Computed values

We ran r2SCAN+rVV10 on Sc$_5$Co$_2$Bi (P4/mmm) and found that its net spin moment is 0.38 μ_B/atom.
When the body-centered tetragonal In(101)/orthorhombic BaI$_2$(001) interface, lattice match 3 is calculated with r2SCAN+rVV10 with HSE06 band edges (remark: this method failed a lab check: a barrier's change between two metals on one substrate), the Schottky barrier height for electrons is 1.75 eV and the Schottky barrier height for holes is 2.15 eV.
When P21/c Bi2O3(010) on C2/c Nb2O5(100), fit 2 is calculated with r2SCAN+rVV10 with HSE06 band edges, the VBO (Bi$_2$O$_3$ − Nb$_2$O$_5$) is 0.959 eV and the CBO (Bi$_2$O$_3$ − Nb$_2$O$_5$) is -0.0880 eV.
When cubic RbF(100) on a cubic CoAl$_2$O$_4$(100) substrate is calculated with r2SCAN+rVV10, the shortest interatomic distance across the interface is 1.72 Å and the interface dipole potential step ΔV is -2.51 eV.
We ran r2SCAN+rVV10 on Ag(001) on Ti2N(111) (anti-rutile structure) and found that its ideal work of separation is 2.26 J/m^2, its interfacial work of adhesion (bounded above by 2γ of the metal) is 2.26 J/m^2, its contact angle is 41.9 ° and its interface distance d$_{int}$ is 2.19 Å.
When a film of cubic KCl(100) on tetragonal Sr$_2$TiO$_4$(001) is calculated with r2SCAN+rVV10 with HSE06 band edges, the VBO (KCl − Sr$_2$TiO$_4$) is -2.22 eV and the CBO (KCl − Sr$_2$TiO$_4$) is 0.836 eV.
We ran HSE06+SOC on the In$_{0.0625}$Ga$_{0.9375}$As$_{0.5625}$Sb$_{0.4375}$/AlAs$_{0.5625}$Sb$_{0.4375}$ heterojunction, coherently strained to (001)-oriented InP and found that its CBO (AlAs$_{0.5625}$Sb$_{0.4375}$ − In$_{0.0625}$Ga$_{0.9375}$As$_{0.5625}$Sb$_{0.4375}$) is 0.412 eV, its VBO (In$_{0.0625}$Ga$_{0.9375}$As$_{0.5625}$Sb$_{0.4375}$ − AlAs$_{0.5625}$Sb$_{0.4375}$) is 0.492 eV, its theoretical bandgap of In$_{0.0625}$Ga$_{0.9375}$As$_{0.5625}$Sb$_{0.4375}$ is 0.648 eV and its theoretical bandgap of AlAs$_{0.5625}$Sb$_{0.4375}$ is 1.55 eV.
We ran r2SCAN+rVV10 with HSE06 band edges on the MAX-phase V$_2$GaC(0001)/hexagonal Si$_3$N$_4$(0001) interface, lattice match 2 (remark: this method failed a lab check: a barrier's change between two metals on one substrate) and found that its Schottky barrier height for electrons is 3.57 eV and its Schottky barrier height for holes is 2.22 eV.